| compound | space group | system | functional | ΔEf [eV] |
|---|---|---|---|---|
| orthorhombic LuYAl2O6 | Imm2 | neutral lutetium vacancy, 40-atom cell, μi = μi(pure element) | SevenNet-l3i5 (machine-learned potential) | 12.0 |